DFT results

| Crystal | Space group | Theory | Result |
|---|---|---|---|
| kanonaite (AlMnSiO5) | - | r2SCAN+U, with HSE06's ε∞ | max. Gamma-point phonon frequency (incl. LO/TO splitting) 1060 cm-1 |
| FeCaSi2O6 | C2/c, no. 15 | r2SCAN+U, with HSE06's ε∞ | max. Gamma-point phonon frequency (incl. LO/TO splitting) 1133 cm-1 |
| perovskite VYO3 | Pnma, no. 62 | r2SCAN+U, with HSE06's ε∞ | max. Gamma-point phonon frequency (incl. LO/TO splitting) 710 cm-1 |
| GaFeMgO4 | Imma, no. 74 | r2SCAN, with HSE06's ε∞ | max. Gamma-point phonon frequency (incl. LO/TO splitting) 700 cm-1 |
| β-VTeO4 | - | r2SCAN, with HSE06's ε∞ | max. Gamma-point phonon frequency (incl. LO/TO splitting) 1019 cm-1 |
| SrNi2V2O8 | I41cd | r2SCAN+U, with HSE06's ε∞ | max. Gamma-point phonon frequency (incl. LO/TO splitting) 934 cm-1 |
| MgMo2O4 | Fd-3m | r2SCAN+U, with HSE06's ε∞ | max. Gamma-point phonon frequency (incl. LO/TO splitting) 651 cm-1 |
| VSc3O6 | R-3, no. 148 | r2SCAN, with PBEsol+U's ε∞ | max. Gamma-point phonon frequency (incl. LO/TO splitting) 719 cm-1; birefringence in the static limit 0.082 |
| ZrMnO3 | R3c, no. 161 | r2SCAN, with HSE06's ε∞ | max. Gamma-point phonon frequency (incl. LO/TO splitting) 729 cm-1 |
| VCrLaCaO6 | Pc, no. 7 | r2SCAN+U, with HSE06's ε∞ | max. Gamma-point phonon frequency (incl. LO/TO splitting) 769 cm-1; Pekar factor 1/ε∞ − 1/ε_0 0.1536 |
| wolframite WNiO4 | - | r2SCAN, with HSE06's ε∞ | max. Gamma-point phonon frequency (incl. LO/TO splitting) 895 cm-1; greatest of the three principal refractive indices 2.32 |
| Ca2VO3 | P-3m1 | r2SCAN, with HSE06's ε∞ | max. Gamma-point phonon frequency (incl. LO/TO splitting) 601 cm-1; birefringence in the static limit 0.166 |
| Al2VO5 | Cmcm | r2SCAN+U, with HSE06's ε∞ | max. Gamma-point phonon frequency (incl. LO/TO splitting) 944 cm-1 |
| SrLaMgRuO6 | Pc | r2SCAN, with HSE06's ε∞ | max. Gamma-point phonon frequency (incl. LO/TO splitting) 741 cm-1; birefringence in the static limit 0.286 |
| V4NiCuO12 | P-1, no. 2 | r2SCAN+U, with HSE06's ε∞ | max. Gamma-point phonon frequency (incl. LO/TO splitting) 998 cm-1; birefringence in the static limit 1.38 |
| Al4V2O9 | P-3c1 | r2SCAN+U, with HSE06's ε∞ | max. Gamma-point phonon frequency (incl. LO/TO splitting) 847 cm-1; greatest of the three principal refractive indices 1.95 |
| AlGdO3 perovskite | Pnma, no. 62 | r2SCAN, with HSE06's ε∞ | max. Gamma-point phonon frequency (incl. LO/TO splitting) 754 cm-1; birefringence in the static limit 0.16 |
| VDy2O5 | P21/c, no. 14 | r2SCAN+U, with HSE06's ε∞ | max. Gamma-point phonon frequency (incl. LO/TO splitting) 862 cm-1; birefringence in the static limit 0.825 |
| NiCuO2 | C2/m, no. 12 | r2SCAN+U, with HSE06's ε∞ | max. Gamma-point phonon frequency (incl. LO/TO splitting) 624 cm-1; birefringence in the static limit 0.3 |
| Mo4Gd4O11 | Pbam, no. 55 | r2SCAN+U, with PBEsol+U's ε∞ | max. Gamma-point phonon frequency (incl. LO/TO splitting) 672 cm-1 |
| FeLa2LiO6 | R-3, no. 148 | r2SCAN, with HSE06's ε∞ | max. Gamma-point phonon frequency (incl. LO/TO splitting) 702 cm-1; birefringence in the static limit 0.702 |
| Gd3AlO6 | Cmc21 | r2SCAN, with HSE06's ε∞ | max. Gamma-point phonon frequency (incl. LO/TO splitting) 790 cm-1 |
| trirutile CoSb2O6 | - | r2SCAN+U, with HSE06's ε∞ | max. Gamma-point phonon frequency (incl. LO/TO splitting) 793 cm-1; birefringence in the static limit 0.331 |
| V3K3O8 | P-3m1, no. 164 | r2SCAN, with HSE06's ε∞ | max. Gamma-point phonon frequency (incl. LO/TO splitting) 1011 cm-1 |
| FeIn3Ti2O10 | P21 | r2SCAN+U, with HSE06's ε∞ | max. Gamma-point phonon frequency (incl. LO/TO splitting) 858 cm-1 |
| TiFeO3 | Cc, no. 9 | r2SCAN+U, with HSE06's ε∞ | max. Gamma-point phonon frequency (incl. LO/TO splitting) 801 cm-1; greatest of the three principal refractive indices 2.43 |
| MoLuO4 | C2/c, no. 15 | r2SCAN+U+rVV10, with HSE06's ε∞ | max. Gamma-point phonon frequency (incl. LO/TO splitting) 851 cm-1 |
| FeCuBi2O6 | R3, no. 146 | r2SCAN+U, with HSE06's ε∞ | max. Gamma-point phonon frequency (incl. LO/TO splitting) 601 cm-1 |
| Fe2WO6 | Pbcn | r2SCAN+U, with HSE06's ε∞ | max. Gamma-point phonon frequency (incl. LO/TO splitting) 848 cm-1; birefringence in the static limit 1.18 |